We ran hybrid DFT (HSE06) on NiCN2 (Cmcm) (remark: doubtful) and found that its computed largest E$_{g}$ near the Fermi energy is 3.277 eV and its computed energy of the lowest unoccupied state relative to the highest occupied state is 3.277 eV. We ran PET-MAD-S 1.6 (machine-learned potential) on AlScCu2Se4 (Fmm2) and found that its volume is 22.8 Å^3/atom. We ran DFT (r2SCAN) on the (10-11) face of rhombohedral Sn$_{4}$SbP$_{2}$ (R-3m) (slab thickness = 10.5 Å) and found that its avg. NN distance r$_{NN}$ is 2.722 Å, its film thickness measured between the outermost atomic centers is 9.569 Å and its minimum interatomic distance is 2.558 Å. We ran DFT (r2SCAN) on a thin film exposing the (110) face of CoPtCuAl$_{5}$ (~8 Å thick, outermost Al replaced by Ti) and found that its electronic DOS in a window of about ±0.2 eV centered on the Fermi energy is 0.477 states/eV per atom.